NaMg<sub>2</sub>VF<sub>8</sub> in Cmmm
functional: r²SCAN+U
effective density of states at the valence band edge at 300 K: 1.4e+21 cm⁻³
energy separation to the next valence band of the same spin: 0.00 eV
splitting between the highest spin-up and highest spin-down valence states: 2.68 eV

Li<sub>6</sub>Zr<sub>6</sub>HCl<sub>18</sub> in P1
functional: r²SCAN
effective density of states at the valence band edge at 300 K: 1.2e+21 cm⁻³
energy separation to the next valence band of the same spin: 0.00 eV
splitting between the highest spin-up and highest spin-down valence states: 0.05 eV

CdV<sub>2</sub>(P<sub>2</sub>O<sub>7</sub>)<sub>2</sub> in P-1
functional: r²SCAN+U
effective density of states at the valence band edge at 300 K: 1.2e+20 cm⁻³
energy separation to the next valence band of the same spin: 0.09 eV
splitting between the highest spin-up and highest spin-down valence states: 1.98 eV

K<sub>2</sub>TaCl<sub>6</sub> in Fm-3m
functional: r²SCAN+rVV10
effective density of states at the valence band edge at 300 K: 4.1e+20 cm⁻³

CrTa<sub>2</sub>O<sub>6</sub> in P-1
functional: r²SCAN+U
effective density of states at the valence band edge at 300 K: 2.9e+20 cm⁻³
energy separation to the next valence band of the same spin: 0.09 eV
splitting between the highest spin-up and highest spin-down valence states: 0.02 eV

CaBiPuO6 in P-31c
functional: r²SCAN
effective density of states at the valence band edge at 300 K: 4.8e+20 cm⁻³
energy separation to the next valence band of the same spin: 0.00 eV
splitting between the highest spin-up and highest spin-down valence states: 0.05 eV

Na<sub>3</sub>CrO<sub>4</sub> in P2<sub>1</sub>
functional: r²SCAN+U
effective density of states at the valence band edge at 300 K: 4.9e+20 cm⁻³
energy separation to the next valence band of the same spin: 0.00 eV
splitting between the highest spin-up and highest spin-down valence states: 2.44 eV

Tl<sub>2</sub>WOF<sub>5</sub> in I4mm
functional: r²SCAN+U+rVV10
effective density of states at the valence band edge at 300 K: 9.9e+20 cm⁻³
energy separation to the next valence band of the same spin: 1.74 eV
splitting between the highest spin-up and highest spin-down valence states: 1.74 eV

CaCr2Se4 in P2/m
functional: r²SCAN
effective density of states at the valence band edge at 300 K: 1.8e+19 cm⁻³
energy separation to the next valence band of the same spin: 0.08 eV
splitting between the highest spin-up and highest spin-down valence states: 0.10 eV

Cr<sub>3</sub>Al in Fm-3m
functional: r²SCAN
effective density of states at the valence band edge at 300 K: 2.1e+19 cm⁻³
energy separation to the next valence band of the same spin: 0.00 eV
splitting between the highest spin-up and highest spin-down valence states: 0.06 eV

Bi<sub>11</sub>Co<sub>2</sub>O<sub>20</sub> in P1
functional: r²SCAN+U
effective density of states at the valence band edge at 300 K: 2.7e+19 cm⁻³
energy separation to the next valence band of the same spin: 0.07 eV
splitting between the highest spin-up and highest spin-down valence states: 0.07 eV

Ni-lizardite (Ni<sub>3</sub>Si<sub>2</sub>O<sub>5</sub>(OH)<sub>4</sub>)
functional: r²SCAN+U+rVV10
effective density of states at the valence band edge at 300 K: 2.7e+20 cm⁻³
energy separation to the next valence band of the same spin: 0.00 eV
splitting between the highest spin-up and highest spin-down valence states: 0.93 eV